Formula  Case  Theory  Minimum bond length at F in the minimum-energy configuration at the domain wall [Å]  Bader charge of F at its most stable site at the domain wall [e]  Shortest bond distance around F in the more stable domain [Å]  Bader charge on F in the energetically favored domain [e]
F_O at the 90° head-to-tail (101) DW in tetragonal PbTiO3  defect coordinates (0, 0.5, 0.5) referred to the nonpolar parent cell, charge q = +1, wall coverage of one defect per 89 Å²  r²SCAN+rVV10  1.98  -0.80  1.98  -0.80